ordered PdBr0.4Cl1.6 [#8] / r²SCAN+rVV10 / density ρ: 4.64 g cm⁻³ / cohesive energy: 3.00 eV atom⁻¹
NaNi2O4 [C2/m] / r²SCAN / density ρ: 4.50 g cm⁻³ / formation energy with respect to competing phases: 32 meV/atom / cohesive energy: 4.34 eV atom⁻¹ / density of states at the Fermi energy: 0.50 per eV per atom
LuCdAl [#74] / r²SCAN / density ρ: 8.32 g cm⁻³ / cohesive energy: 3.33 eV atom⁻¹ / density of states at the Fermi energy: 0.57 per eV per atom
Tl2GeTe2 [R-3m] / r²SCAN+rVV10 / density ρ: 7.87 g cm⁻³ / formation energy with respect to competing phases: 88 meV/atom / cohesive energy: 2.93 eV atom⁻¹
MnSnO2(OH)2 [Fdd2] / r²SCAN+rVV10 / density ρ: 5.32 g cm⁻³ / formation energy with respect to competing phases: -18 meV/atom / cohesive energy: 4.52 eV atom⁻¹
Na3AuO3 [#136] / r²SCAN / density ρ: 5.28 g cm⁻³ / formation energy with respect to competing phases: -42 meV/atom / cohesive energy: 3.37 eV atom⁻¹; vs lab value: density = 5.2 g/cm³
sodium diselenide [#194] / r²SCAN+rVV10 / density ρ: 3.43 g cm⁻³ / formation energy with respect to competing phases: -23 meV/atom / cohesive energy: 2.90 eV atom⁻¹; vs lab value: density = 3.35 g/cm³ (Li2O2 type)
rhodium oxyhydroxide [#19] / r²SCAN+D4 / density ρ: 6.94 g cm⁻³